First-principles data

[r²SCAN] Ir₇Al [Fm-3m, no. 225], neutral vacant Ir site (Va(Ir)) (next to 12 Ir), 32-atom cell: density of states within about 0.4 eV of the Fermi level = 0.719 states/eV per atom
[r²SCAN] BaAgAlH6 [F-43m], neutral Ag vacancy, 36-atom cell: density of states within about 0.4 eV of the Fermi level = 0.097 states/eV per atom
[HISS] V₆RhPt [Pm-3, no. 200], Ir replacing Rh (Ir(Rh)), 1 in 4: density of states within about 0.4 eV of the Fermi level = 0.614 states/eV per atom
[r²SCAN] TaPdZn₂ [P4/mmm, no. 123], neutral vacant Pd site (Va(Pd)), 32-atom cell: density of states within about 0.4 eV of the Fermi level = 0.427 states/eV per atom
[HSE] Ru₂B₃ [P6₃/mmc, no. 194], Hf replacing Ru (Hf(Ru)), 1 in 16: density of states within about 0.4 eV of the Fermi level = 0.160 states/eV per atom
[LDA] TiMoSi₂C₄ [P3m1, no. 156]: density of states within about 0.4 eV of the Fermi level = 0.362 states/eV per atom
[HSE] FeCo₃ [Pm-3m, no. 221]: density of states within about 0.4 eV of the Fermi level = 0.426 states/eV per atom, spin polarisation near the Fermi level = -46.10 %, largest spin moment on one atom = 3.220 μB
[GGA-PBEsol] Np₂NSb [R-3m, no. 166], C replacing N (C(N)), 14.3% C: density of states within about 0.4 eV of the Fermi level = 2.413 states/eV per atom, spin polarisation near the Fermi level = 70.81 %, net spin moment of the cell = 50.66 μB, largest spin moment on one atom = 2.851 μB
[HISS] CaCo₂Ga₃ [Cmcm, no. 63]: density of states within about 0.4 eV of the Fermi level = 0.360 states/eV per atom
[HLE17] Co₂AlSi₂ [P-3m1, no. 164], Fe replacing Co (Fe(Co)), 1 in 18: density of states within about 0.4 eV of the Fermi level = 0.360 states/eV per atom
[HSEsol] TiPdGe [P31m, no. 157], Si replacing Pd (Si(Pd)), 1 in 9: density of states within about 0.4 eV of the Fermi level = 0.446 states/eV per atom
[LDA] Zr3Ta4C7 [Cm]: density of states within about 0.4 eV of the Fermi level = 0.279 states/eV per atom
[r²SCAN+rVV10+SOC] Pt₃Cu₅ [Cmmm, no. 65]: density of states within about 0.4 eV of the Fermi level = 0.655 states/eV per atom
[GGA-PBEsol] Ag₂Sn₃GeTe₆ [P-1, no. 2]: density of states within about 0.4 eV of the Fermi level = 0.347 states/eV per atom
[mBEEF] Si₄GeSn₃ [Cmm2, no. 35]: density of states within about 0.4 eV of the Fermi level = 0.034 states/eV per atom
[WC] WGe₂ [I4/mmm, no. 139]: density of states within about 0.4 eV of the Fermi level = 0.271 states/eV per atom